Computed values

compound, space group, theory, remark, B0 [GPa]
ordered Bi2S1.5Te1.5, "Cm, monoclinic", MACE-MPA-0 (machine-learned potential), -, 19
SnSi2Ge3, "P3m1, trigonal", DFT (PBEsol), -, 68
ZnGe2O5, "Cmcm, orthorhombic", DFT (PBE), -, 166
Mg2CdZnO4, P3m1, MACE-MPA-0 (machine-learned potential), -, 104
ordered HgS0.125Se0.125Te0.75, "Pmm2, orthorhombic", MACE-MPA-0+D3(BJ) (machine-learned potential), -, 38
LiMg3, Fm-3m, MEAM (force field), -, 30
ZrTi2N3, "Immm, orthorhombic", DFT (PBE), -, 258
L10 PdAu, -, DFT (PBE), -, 159
Ba2ZrMnO6, "P4/mmm, tetragonal", PET-OMat-S (machine-learned potential), not the ground state, 136
ordered Mo0.5W0.5GeSi, "I4_1md, tetragonal", PET-OMat-S (machine-learned potential), -, 180
YAuZn4, "P6/mmm, hexagonal", PET-MAD-S 1.6 (machine-learned potential), -, 88
Ti2NbVSi8, "C222, orthorhombic", MACE-MPA-0 (machine-learned potential), -, 163